Computed values

When Ga-doped cubic ZnS (F-43m) with 1.56% of the Zn sites substituted (4.0×10²⁰ cm⁻³) (periodic dopants in charge state q = 0, undoped lattice parameters from r2SCAN, w/o SOC) is calculated with DFT-r2SCAN (remark: not checked against measurements; one dopant per cell can't show mixed charge states), the no. of free carriers per dopant (host conduction or valence band) is 0.00.
We ran LAK on r2SCAN geometries on MgZnO2 (Pmc21) with Sn on 6.25% of the Mg sites (1.3×10²¹ cm⁻³) (ordered alloy, periodic array of neutral dopants, at the undoped r2SCAN lattice, no spin-orbit coupling) (remark: not checked against measurements; one dopant per cell can't show mixed charge states) and found that its no. of free carriers per dopant (host conduction or valence band) is 0.00.